Computed values

[r²SCAN+D3(BJ)] GaNbO₄ (Cmcm): directionally averaged hole effective mass (harmonic mean) = 1.348 m₀
[optPBE-vdW] Ta2CN (P3m1), -3% biaxial strain in the (0001) plane: density of states N(E) averaged over approximately EF ± 0.2 eV = 0.573 states/eV per atom, Fermi velocity averaged over the Fermi surface = 3.659 10⁵ m/s, E_strain = 21.88 meV per atom, direction-averaged in-plane stress σip (positive for tension) = -9.153 GPa
[DFT (PBEsol)] PbSn₃SeS₃ (Amm2): average volume per atom = 24.9 Å³ per atom
[PET-OMat-S (machine-learned potential)] MoRu₂Ni₂ (I4mm): average volume per atom = 13.0 Å³ per atom